Compound; Space group; Functional; Remark; ΔE_f [eV/atom]
WMoSi4C6; P3m1; rev-vdW-DF2; -; 0.11
monoclinic Cs2ThAu2Se4; C2/m; DFT-r2SCAN; -; -1.25
rhombohedral LuHBr; R-3m; HSE06+D3(BJ); -; -1.47
PbMg4Te2SSe2; Cm; PET-OMAD-S (machine-learned potential); -; -0.94
rhombohedral SbInO3; R3c; DFT-HSE06; -; -1.43
Ba2CaSe3; P-3m1; DFT-r2SCAN; -; -2.33
monoclinic SrCd2Br5Cl; Cm; MS1; doubtful: it includes the strain energy of another functional's geometry; -1.41
trigonal ordered MgS0.5Te0.5; P3m1; DFT-r2SCAN; -; -1.29
rhombohedral ordered Mg0.25Cd0.75S0.25Se0.75; R3m; PET-OMat-S (machine-learned potential); -; -0.78
PtB; P-3m1; RPA@r2SCAN; -; -0.15
monoclinic ordered RhAsTe0.75S0.25; Cm; vdW-DF-cx; doubtful: it includes the strain energy of another functional's geometry; -0.47
orthorhombic CoPtMn; Imm2; PET-OMat-S (machine-learned potential); -; -0.13